Simulation summary

When an unsupported (001) nanosheet comprising 6 cationic layers of m-HfO$_2$ (P21/c) ((2×1) slab cell, clean, 1 Nb-for-Hf and 1 N-for-O substitutions per 53 Å² surface unit cell, dopants at the slab centre) is calculated with one-shot HSE06 on r2SCAN+rVV10 orbitals and geometries (remark: not checked against measurements), the ΔE$_{sol}$ for host + monoclinic NbON → Nb-doped host + monoclinic HfO$_2$ is 0.585 eV per Nb.